## additional Cl atom in a-WSi₂, arithmetic mean over the sampled cells, lowest-energy position
r²SCAN results
remark: a most stable site has a host atom moved to another place, and a lower one may have been missed; a learned potential made the glass
distance from Cl to the nearest host atom: 2.38 Å
coordination number of Cl: 2

## additional Cl atom in a-Ta₃₆Si₁₄N₅₀, arithmetic mean over the sampled cells, lowest-energy position
r²SCAN results
remark: a most stable site has a host atom moved to another place, and a lower one may have been missed; a learned potential made the glass
distance from Cl to the nearest host atom: 2.54 Å
coordination number of Cl: 8.7